First-principles data

- SnTa2TiO8 in P2/m, at 7.5 GPa: DFT-r2SCAN cell volume per atom 11.3 Å3/atom
- monoclinic NbAlLu₂O₇ in Cm, #8: DFT-r2SCAN cell volume per atom 14.2 Å3/atom
- trigonal ZrNbSTe₃ in P3m1, #156: vdW-DF3-opt2 cell volume per atom 25.9 Å3/atom
- triclinic C₁₀H₃₄N₄Rb₂O₂₂P₄ in P-1, #2: rVV10 cell volume per atom 9.6 Å3/atom